crystal	case	theory	Si-As Wiberg bond order (bond to the leaving group)	intrinsic atomic orbital charge on the central Si [e]	intrinsic atomic orbital charge on the leaving As [e]	Si-F Wiberg bond order (forming bond)
first transition state in the aqueous cleavage of the Si-As bond of SiH2(OH)-AsH2 (a cluster model of arsenic-doped silicon) by HF with H3O⁺	3 further explicit waters, etchant at 1 mol/L, its parts already together, associative path; at this point: Si-F forms and 3 H transfers	ωB97M-V/SMD//B3LYP-D4	0.96	0.95	-0.10	0.20